Simulation summary

Crystal & Symmetry & System & Theory & Result \\
\hline
Cu2HgSiS4 & I-42m & at 4 GPa & HSE & average volume per atom 18.6 Å³ per atom \\
Cu$_2$Ni$_3$Co & P3m1 & -1.2% uniaxial deformation along [11$\bar{2}$0] & r²SCAN & electronic density of states near the Fermi level (within about 0.2 eV) 0.838 states/eV per atom; spin polarization P close to the Fermi level -63.88 %; maximum local spin moment 1.914 μB \\
P2S3 & Pnma & - & r2SCAN+D3(BJ) & CBM effective mass 0.41 m_0 \\
Ge$_7$S$_5$Se$_2$ & C2/m & - & GGA-PBEsol & average volume per atom 19.7 Å³ per atom \\